According to transition-state theory on HSE06-D3(BJ)//r2SCAN+rVV10 with a CCSD(T) cluster correction, the etch step (*O)2SiF2 + FNO(g) → (*O)SiF3 + *ONO (FNO breaking the Si-O back bond) on α-quartz SiO2(0001) slab terminated with 9.7 fluorine atoms per nm² (1.44 nm² slab model) (remark: r2SCAN+rVV10 missed its lab check on barriers; a lower path may exist) has a base-10 logarithm of the reaction rate in s⁻¹ per unoccupied site, starting from the gaseous reactant at 1 Torr and 25 °C of -12.6, a base-10 logarithm of the reaction rate in s⁻¹ per unoccupied site, starting from the gaseous reactant at 1 Torr and 250 °C of -7.0, a base-10 logarithm of the reaction rate in s⁻¹ per unoccupied site, starting from the gaseous reactant at 1 Torr and 600 °C of -3.8 and a log10(k/s⁻¹) for barrier crossing from the adsorbed state at 25 °C of -4.0.

According to transition-state theory on rev-vdW-DF2//r2SCAN+rVV10, the etch step (*Si)2(*SiCl)SnCl + HCl(g) → (*Si)(*SiCl)SnCl2 + *SiH (HCl breaking the Sn-Si back bond; Sn in place of the reacting Si atom) on chlorine-passivated Si(100)-2×1 surface with one chlorine atom on each dimer atom (1.18 nm² slab model) (remark: r2SCAN+rVV10 missed its lab check on barriers; a higher saddle may lie on the way; a lower path may exist) has a base-10 logarithm of the reaction rate in s⁻¹ per unoccupied site, starting from the gaseous reactant at 1 Torr and 25 °C of -17.9, a base-10 logarithm of the reaction rate in s⁻¹ per unoccupied site, starting from the gaseous reactant at 1 Torr and 250 °C of -9.0, a base-10 logarithm of the reaction rate in s⁻¹ per unoccupied site, starting from the gaseous reactant at 1 Torr and 600 °C of -4.1, a log10(k/s⁻¹) for barrier crossing from the adsorbed state at 25 °C of -11.6 and a log10(k/s⁻¹) for barrier crossing from the adsorbed state at 250 °C of -1.7.

According to transition-state theory on ωB97M-V//r2SCAN+rVV10, the reaction Si-H* + AlMe3 → Si-AlMe2* + CH4 (ligand exchange on a hydrogen-ended surface) on H-terminated Si0.5Ge0.5(100)-(2×1) with one H per dimer atom (lateral cell area of 1.22 nm²) (remark: not checked against measurements; one random arrangement of the alloy) has a log₁₀ of the rate of crossing the barrier from the gas, per free site, in s⁻¹, at p = 1 Torr and T = 100 °C of -10.0, a log₁₀ of the rate of crossing the barrier from the gas, per free site, in s⁻¹, at p = 1 Torr and T = 200 °C of -7.8, a log₁₀ of the rate of crossing the barrier from the gas, per free site, in s⁻¹, at p = 1 Torr and T = 300 °C of -6.3, a log₁₀ of the rate of crossing the barrier from the gas, per free site, in s⁻¹, at p = 1 Torr and T = 400 °C of -5.3, a log10(k/s⁻¹) from the adsorbed state at 100 °C of -4.6 and a log10(k/s⁻¹) from the adsorbed state at 200 °C of -1.0.

At the transition-state theory on rev-vdW-DF2//r2SCAN+rVV10 level, the reaction GeH4(g) → GeH3* + H* (dissociative adsorption) at neighbouring atoms of two dimers in one row (bare Ge and bare Ge) on unpassivated, adsorbate-free Ge(001) surface, 2×1 (lateral cell area of 2.56 nm²) (remark: r2SCAN+rVV10 missed its lab check on barriers) shows a log₁₀ of the rate of crossing the barrier from the gas, per free site, in s⁻¹, at p = 1 Torr and T = 300 °C of 0.0, a log₁₀ of the rate of crossing the barrier from the gas, per free site, in s⁻¹, at p = 1 Torr and T = 400 °C of 0.5, a log₁₀ of the rate of crossing the barrier from the gas, per free site, in s⁻¹, at p = 1 Torr and T = 500 °C of 0.8, a log10(k/s⁻¹) from the adsorbed state at 300 °C of 7.3, a log10(k/s⁻¹) from the adsorbed state at 400 °C of 8.0 and a log10(k/s⁻¹) from the adsorbed state at 500 °C of 8.5.

According to transition-state theory on RPBE//r2SCAN+rVV10, the reaction O-ZnEt* + H2O → O-Zn(OH)* + C2H6 (co-reactant's ligand exchange; following O-H* + ZnEt2 → O-ZnEt* + C2H6; the grafted Zn is bonded to one O and one OH of the surface) on hydroxylated wurtzite ZnO(0001), OH_br density = 5.6 nm⁻² (br = bridging) (lateral cell area of 1.08 nm²) (remark: r2SCAN+rVV10 missed its lab check on barriers; the barrier may be largely the molecule's release from another site; the polar slab has an unscreened field) has a log₁₀ of the rate of crossing the barrier from the gas, per free site, in s⁻¹, at p = 1 Torr and T = 200 °C of -4.8, a log₁₀ of the rate of crossing the barrier from the gas, per free site, in s⁻¹, at p = 1 Torr and T = 300 °C of -3.9, a log₁₀ of the rate of crossing the barrier from the gas, per free site, in s⁻¹, at p = 1 Torr and T = 400 °C of -3.2, a log10(k/s⁻¹) from the adsorbed state at 100 °C of -3.3, a log10(k/s⁻¹) from the adsorbed state at 200 °C of 0.0 and a log10(k/s⁻¹) from the adsorbed state at 300 °C of 2.2.

According to transition-state theory on HSE06-D3(BJ)//r2SCAN+rVV10 with a CCSD(T) cluster correction, the etch step (*N)2(*NH)SiCl + HF(g) → (*N)2(*NH)SiF + HCl(g) (HF replacing Cl) on β-Si3N4(0001) with 6.0 Cl and 6.0 NH per nm² (1.50 nm² cell) (remark: r2SCAN+rVV10 missed its lab check on barriers) has a base-10 logarithm of the reaction rate in s⁻¹ per unoccupied site, starting from the gaseous reactant at 1 Torr and 25 °C of -28.3, a base-10 logarithm of the reaction rate in s⁻¹ per unoccupied site, starting from the gaseous reactant at 1 Torr and 250 °C of -15.1, a base-10 logarithm of the reaction rate in s⁻¹ per unoccupied site, starting from the gaseous reactant at 1 Torr and 600 °C of -7.9 and a log10(k/s⁻¹) for barrier crossing from the adsorbed state at 25 °C of -21.4.

At the transition-state theory on r2SCAN+rVV10 level, the etch step *TiF + HF(g) → *TiF-F + H (on 1 O) (HF splitting its H-F bond; once the site has reacted with 1 HF) on SrTiO3(001) (tetragonal phase, TiO2 termination, no adsorbates) (A = 1.21 nm² per surface cell) (remark: not checked against measurements; a barrierless path may exist; a higher saddle may lie on the way; a lower path may exist; a surface atom is also pulled from its site) shows a log10 of the rate per vacant site in s⁻¹ for barrier crossing from the gas phase, 1 Torr and 250 °C of 1.9, a log10 of the rate per vacant site in s⁻¹ for barrier crossing from the gas phase, 1 Torr and 600 °C of 2.0, a log10(k/s⁻¹) from the adsorbed state at 25 °C of -4.8, a log10(k/s⁻¹) from the adsorbed state at 250 °C of 2.7 and a log10(k/s⁻¹) from the adsorbed state at 600 °C of 6.7.

At the transition-state theory on RPBE//r2SCAN+rVV10 level, the reaction AsH3(g) → AsH2* + H* (dissociative adsorption; AsH2 goes to the Ga atom and H to the P atom) at the two atoms of one dimer (bare Ga and bare P) on mixed-dimer (2×4) reconstruction of clean GaP(001) (lateral cell area of 2.36 nm²) (remark: r2SCAN+rVV10 missed its lab check on barriers) shows a log₁₀ of the rate of crossing the barrier from the gas, per free site, in s⁻¹, at p = 1 Torr and T = 400 °C of -2.4, a log₁₀ of the rate of crossing the barrier from the gas, per free site, in s⁻¹, at p = 1 Torr and T = 550 °C of -1.4 and a log₁₀ of the rate of crossing the barrier from the gas, per free site, in s⁻¹, at p = 1 Torr and T = 700 °C of -0.6.

According to transition-state theory on r2SCAN+rVV10, the ligand transfer F* + SiCl4 → Cl* + SiFCl3, which hands Cl to a top Al atom (originally bonded to 4 F and 2 O) on AlOF in amorphous form (A = 1.39 nm² per surface cell) (remark: this method missed its lab check on barriers; a lower path may exist; one site of one small amorphous model; the starting site has a lower form) has a log10 of the rate per vacant site in s⁻¹ for barrier crossing from the gas phase, 1 Torr and 150 °C of -8.1, a log10 of the rate per vacant site in s⁻¹ for barrier crossing from the gas phase, 1 Torr and 250 °C of -6.4, a log10 of the rate per vacant site in s⁻¹ for barrier crossing from the gas phase, 1 Torr and 350 °C of -5.3, a log10(k/s⁻¹) from the adsorbed state at 150 °C of -2.7, a log10(k/s⁻¹) from the adsorbed state at 250 °C of 0.0 and a log10(k/s⁻¹) from the adsorbed state at 350 °C of 1.8.

At the transition-state theory on r2SCAN+rVV10 level, the reaction Si2H6(g) → Si2H5* + H* (dissociative adsorption; Si2H5 goes to the P atom and H to the Si atom) at the two atoms of one dimer (bare Si and bare P) on clean Si(001)-2×1 (2.36 nm² cell) (remark: this method missed its lab check on barriers) shows a log₁₀ of the rate of crossing the barrier from the gas, per free site, in s⁻¹, at p = 1 Torr and T = 400 °C of 1.2, a log₁₀ of the rate of crossing the barrier from the gas, per free site, in s⁻¹, at p = 1 Torr and T = 600 °C of 1.4, a log₁₀ of the rate of crossing the barrier from the gas, per free site, in s⁻¹, at p = 1 Torr and T = 800 °C of 1.5, a log₁₀ of the rate of crossing the barrier from the gas, per free site, in s⁻¹, at p = 1 Torr and T = 1000 °C of 1.6, a log10(k/s⁻¹) from the adsorbed state at 400 °C of 7.8 and a log10(k/s⁻¹) from the adsorbed state at 600 °C of 8.7.

At the transition-state theory on HSE06-D3(BJ)//r2SCAN+rVV10 level, the etch step *Hf + *OH + HI(g) → *Hf-I + H2O(g) (HI turning OH into H2O) on aminated monoclinic HfO2(001) with 3.8 nm⁻² of bridging NH2 and 3.8 nm⁻² of bridging OH (A = 1.06 nm² per surface cell) (remark: not checked against measurements; the products lie above the transition state; the surface is metastable, as it has a lower form) shows a log10 of the rate per vacant site in s⁻¹ for barrier crossing from the gas phase, 1 Torr and 600 °C of 4.2, a log10(k/s⁻¹) from the adsorbed state at 25 °C of 11.3, a log10(k/s⁻¹) from the adsorbed state at 250 °C of 11.6 and a log10(k/s⁻¹) from the adsorbed state at 600 °C of 11.7.

According to transition-state theory on rev-vdW-DF2//r2SCAN+rVV10, the reaction GaCl3(g) → GaCl2* + Cl* (dissociative adsorption) at the two atoms of one dimer (bare As and bare As) on clean GaAs(001)-β2(2×4) (the dimer is a top one, 2.55 nm² cell) (remark: r2SCAN+rVV10 missed its lab check on barriers) has a log₁₀ of the rate of crossing the barrier from the gas, per free site, in s⁻¹, at p = 1 Torr and T = 400 °C of -3.6, a log₁₀ of the rate of crossing the barrier from the gas, per free site, in s⁻¹, at p = 1 Torr and T = 550 °C of -2.5, a log₁₀ of the rate of crossing the barrier from the gas, per free site, in s⁻¹, at p = 1 Torr and T = 700 °C of -1.7, a log10(k/s⁻¹) from the adsorbed state at 400 °C of -2.1, a log10(k/s⁻¹) from the adsorbed state at 550 °C of 0.8 and a log10(k/s⁻¹) from the adsorbed state at 700 °C of 2.8.

According to transition-state theory on HSE06-D3(BJ)//r2SCAN+rVV10 with a ωB97M-V cluster correction, the reaction SiH3(g) + H* → SiH4(g) (abstraction by a radical) at a surface C atom on (000-1)-oriented 4H-SiC with its surface capped by H atoms (lateral cell size 0.98 nm²) (remark: r2SCAN+rVV10 missed its lab check on barriers) has a base-10 logarithm of the forward reaction rate (s⁻¹ per vacant site) for the gaseous reactant at 1 Torr and 1100 °C of 3.1, a base-10 logarithm of the forward reaction rate (s⁻¹ per vacant site) for the gaseous reactant at 1 Torr and 1350 °C of 3.5 and a base-10 logarithm of the forward reaction rate (s⁻¹ per vacant site) for the gaseous reactant at 1 Torr and 1600 °C of 3.8.

At the transition-state theory on HSE06-D3(BJ)//r2SCAN+rVV10 level, the reaction N-H* + SiH2Cl2 → N-SiH2Cl* + HCl (first ligand exchange) on AlN(10-10) surface with every top-layer Al capped by one NH2 and every top-layer N capped by one H (lateral cell area of 0.93 nm²) (remark: r2SCAN+rVV10 missed its lab check on barriers; a barrierless path may exist; a higher saddle may lie on the way; the saddle may be that of another motion) shows a log₁₀ of the rate of crossing the barrier from the gas, per free site, in s⁻¹, at p = 1 Torr and T = 200 °C of -1.8, a log₁₀ of the rate of crossing the barrier from the gas, per free site, in s⁻¹, at p = 1 Torr and T = 300 °C of -1.4, a log₁₀ of the rate of crossing the barrier from the gas, per free site, in s⁻¹, at p = 1 Torr and T = 400 °C of -1.0, a log10(k/s⁻¹) from the adsorbed state at 100 °C of -5.1, a log10(k/s⁻¹) from the adsorbed state at 200 °C of -1.1 and a log10(k/s⁻¹) from the adsorbed state at 300 °C of 1.5.